DFT results

At the DFT-r2SCAN level, ordered Sn0.125Si0.375Ge0.5 (space group Cm) shows a density of states N(E) averaged over approximately EF ± 0.4 eV of 0.053 states/eV per atom.
According to SCAN, the point defect Ta_W in ordered W0.5Mo0.5O3 (space group P4mm) (1 in every 4 substituted) (remark: doubtful: it includes the strain energy of another functional's geometry) has a ΔE_sub of -0.84 eV.
According to DFT-PBE, the neutral point defect Se_Mo in tantalum molybdenum selenide (TaMoSe4) (space group P-6m2) (calculated in a cell of 24 atoms) has a density of states N(E) averaged over approximately EF ± 0.4 eV of 0.509 states/eV per atom.
According to DFT-PBEsol, the neutral point defect V_S (site 3 of 5) in 15R-zinc monosulfide (calculated in a cell of 40 atoms) has a mean radial shift ⟨Δr⟩ of the defect's first neighbours (negative if inward) of -0.234 angstrom and a largest displacement magnitude among host-lattice atoms of 0.575 angstrom.
At the DFT (LDA) level, calcium magnesium cobalt sulfide (CaMgCo4S8) (space group F-43m) shows a heat of formation of -0.85 eV/atom.
According to DFT-PBEsol, HfZrCN (space group I-4m2) has a cell volume per atom of 12.0 Å³ per atom.
According to DFT-PBEsol, the (100) face of palladium nickel germanide (PdNiGe2) (space group Pmn2_1) (slab thickness = 3.6 Å) has a calculated electronic band gap of 0.00 eV.
At the DFT-PBEsol level, the (100) surface of LaCu2Sn2 (space group P4/nmm) (4.5 Å film) (remark: doubtful) shows a density of states N(E) averaged over approximately EF ± 0.2 eV of 0.381 states/eV per atom.
At the HSE06@PBE level, a (110)-oriented film of InAs (indium monoarsenide) (thickness ≈ 9 Å, N substituted for the outermost As) (remark: doubtful: the k-mesh, or the interpolation on it, may be too coarse) shows a conduction band minimum below the vacuum level of 5.16 eV.
According to PBE+D3(BJ), an isolated sheet of ordered InSe0.5S0.5 (space group R3m) (2L) (remark: doubtful) has an E_vac − E_VBM of 6.05 eV.
According to vdW-DF-cx, an isolated sheet of ordered W0.5Mo0.5S2 (space group C2/m) (2L) has an E_vac − E_VBM of 5.34 eV.
At the DFT-PBE level, the (010) face of platinum germanide (Pt3Ge) (space group C2/m) (slab thickness = 11.7 Å) shows a density of states N(E) averaged over approximately EF ± 0.2 eV of 0.660 states/eV per atom.
According to DFT (LDA), an isolated sheet of PbI2 (plumbous iodide) (space group Cmce) (3L) has an E_vac − E_VBM of 6.39 eV.
According to DFT-PBEsol, In substituting for Nb in HfNbO4 (space group P-4m2) (1 in 4) has a density of states N(E) averaged over approximately EF ± 0.4 eV of 0.228 states/eV per atom.
According to DFT-PBEsol, the neutral point defect V_N (site 2 of 8) in ordered Si2.5Ge0.5N4 (space group Pm) (calculated in a cell of 28 atoms) has a net μ_spin per cell of 1 Bohr magnetons and a largest local magnetic moment (spin contribution) of 0.094 Bohr magnetons.
According to DFT-PBE, the Sr-Zr-Ag-Ga compound SrZrAg2Ga2 (space group Imm2) has a K0 of 65 GPa.
According to DFT-PBE, the point defect Ga_Si (site 3 of 5) in ordered WGe0.25Si1.75 (space group Amm2) (1 in every 14 substituted) has a ΔE_sub of 0.45 eV.
At the PBE+D3(BJ) level, the (100) face of matlockite-type BaFI (space group P4/nmm) (slab thickness = 6.9 Å) (remark: doubtful: it includes the strain energy of another functional's geometry) shows a surface energy per unit area of 0.48 J/m².
At the DFT-PBE level, Li2TaNbO6 (space group R3) shows an alloy formation enthalpy from the R-3 parent compounds LiNbO3 and LiTaO3 of 1.095 meV/atom.
According to PET-OMat-S (machine-learned potential), the (100) surface of NiIrSi2 (space group Pmn21) (6.9 Å film) has a surface energy per unit area of 1.85 J/m².
At the DFT-PBEsol level, an isolated sheet of indium gallium selenide (InGa5Se6) (remark: doubtful: the cell and its end members may not have kept one structure) shows an enthalpy of mixing from the two-dimensional end members InSe and GaSe of the same structure type of 7.691 meV/atom.
According to PBE+rVV10L, the (010) surface of ZrTiSi2 (space group Pmn21) (20.1 Å film) has a work function Φ of 2.75 eV.
According to WC, the point defect Co_Cr in ordered Na0.5Li0.5CrF4 (space group Immm) (1 in every 6 substituted) (remark: doubtful: it includes the strain energy of another functional's geometry) has a ΔE_sub of 3.36 eV.
At the DFT-PBE level, the point defect Ta_Nb in L21 AlRu2Nb (1 in every 8 substituted) (remark: doubtful: it includes the strain energy of another functional's geometry) shows a ΔE_sub of -0.46 eV.